Calculated properties

amorphous In-Ga-Zn-O (In:Ga:Zn = 5:1:6), O atom (of a hydroxyl; neighbours Zn at 2.02 Å (which has 4 O), In at 2.12 Å (5 O), In at 2.37 Å (6 O); H at 0.972 Å; 0.97 Å from the defect) at two interstitial H from a split H2 (charge 0; as one H on metal and a hydroxyl; the metals nearest to either H are Zn at 1.7 Å, Zn at 1.8 Å, In at 2.7 Å, Zn at 2.7 Å and Zn at 2.7 Å); LAK on r²SCAN geometries (remark: such values missed their lab check; a learned potential made the glass); ¹⁷O quadrupolar coupling constant C_Q: -6.23 MHz; asymmetry parameter η of the electric field gradient tensor: 0.21
Ga-Zn-O in the amorphous phase (Ga:Zn at. ratio 1:2), O atom (bonded to 1 Ga and 2 Zn at 1.82 to 1.98 Å), undefected host, quenched structure no. 7; LAK on r²SCAN geometries (remark: such values missed their lab check; a learned potential made the glass; the sign means little, as η is near 1); ¹⁷O quadrupolar coupling constant C_Q: 4.51 MHz
amorphous In-Ga-Zn-O (In:Ga:Zn = 1:3:2), O atom (bonded to 1 In and 2 Ga; 1.56 Å from the defect) at interstitial H (charge +1; as a hydroxyl; nearest metals Ga at 2.3 Å, Zn at 2.4 Å, Zn at 2.4 Å, Ga at 2.7 Å and Zn at 2.7 Å); HSE06 on r²SCAN geometries (remark: such values missed their lab check; a learned potential made the glass; the sign means little, as η is near 1); ¹⁷O quadrupolar coupling constant C_Q: -4.56 MHz
amorphous In-Ga-Zn-O (In:Ga:Zn = 10:1:1), O atom (bonded to 4 In; 3.17 Å from the defect) at an O vacancy holding one H (charge +1; as H on metal; the missing O was bonded to 3 In and 1 Zn; nearest metals In at 2.2 Å, In at 2.3 Å, Zn at 2.7 Å, In at 2.7 Å and Zn at 3.6 Å); r²SCAN (remark: such values missed their lab check; a learned potential made the glass); ¹⁷O quadrupolar coupling constant C_Q: 2.79 MHz; asymmetry parameter η of the electric field gradient tensor: 0.86